First-principles data

LDA (VWN) gives manganese iron germanide (Mn2Fe3Ge3) (R-3m) (remark: doubtful: it includes the strain energy of another functional's geometry) an alloy formation enthalpy from the Im-3m parent compounds Mn5Ge3 and Fe5Ge3 of -50.50 meV per atom.
rVV10 gives manganese iron germanide (MnFe4Ge3) (Im-3m) an alloy formation enthalpy from the Im-3m parent compounds Mn5Ge3 and Fe5Ge3 of -41.17 meV per atom, an isotropic Poisson ratio (VRH) of 0.287, a longitudinal wave velocity of the polycrystalline aggregate of 6.159 km s⁻¹, a polycrystalline transverse sound velocity of 3.366 km s⁻¹ and a Debye characteristic temperature from elastic data of 489.4 K.